{"formula": "slab model of the monoclinic HfO2 (110) surface (P21/c, free-standing, 8 cation layers)", "case": "with 3 HCl taken up on each face per 38 Å² cell", "xc": "r2SCAN+rVV10", "remark": "not checked against measurements; some molecules are loosely bound and turn easily; sensitive to the arrangement of H", "mean bond length of Cl bound to 1 cation (at the face with the lower vacuum level) [Å]": 2.40, "mean Bader charge of Cl bound to 1 cation (at the face with the lower vacuum level) [e]": -0.64, "mean bond length of Cl bound to 2 cations (at the face with the lower vacuum level) [Å]": 2.56, "mean Bader charge of Cl bound to 2 cations (at the face with the lower vacuum level) [e]": -0.67, "mean bond length of O bound to 3 cations (at the face with the lower vacuum level) [Å]": 2.07, "mean Bader charge of O bound to 3 cations (at the face with the lower vacuum level) [e]": -1.29}
{"formula": "freestanding (101)-oriented ZrO2 thin film 8 cation layers thick, cut from the ferroelectric orthorhombic Pca2_1 phase", "case": "polar axis c, with 1 HCl taken up on each face per 37 Å² cell, faces named by its polarization as cut", "xc": "r2SCAN+rVV10", "remark": "not checked against measurements; the film left that phase as it relaxed, and what it became depends on the search", "mean bond length of Cl bound to 1 cation (at the polarization's positive face) [Å]": 2.45, "mean Bader charge of Cl bound to 1 cation (at the polarization's positive face) [e]": -0.69, "mean bond length of O bound to 3 cations (at the polarization's positive face) [Å]": 2.11, "mean Bader charge of O bound to 3 cations (at the polarization's positive face) [e]": -1.31, "mean bond length of OH bound to 2 cations (at the polarization's positive face) [Å]": 2.20, "mean Bader charge of OH bound to 2 cations (at the polarization's positive face) [e]": -0.70}